With RPBE//r2SCAN+rVV10, we obtain for a neutral C atom on Si's site in clean Si(001)-2×1, strained by +3.0% in its plane (2.51 nm² cell) (remark: r2SCAN+rVV10 missed its lab check; a bare dimer is flat rather than buckled in some state; on this stretched face a flat dimer may be lower) a segregation energy from the ninth atomic layer to the sixth atomic layer, negative if favorable of -0.05 eV.
Calculations on a neutral Sn atom on Si's site in clean strained Si(001)-(2×1), ε∥ = +3.0% (2.51 nm² cell) with rev-vdW-DF2//r2SCAN+rVV10 (remark: r2SCAN+rVV10 missed its lab check) yield a segregation energy from the ninth to the sixth atomic layer, negative if favourable of -0.03 eV.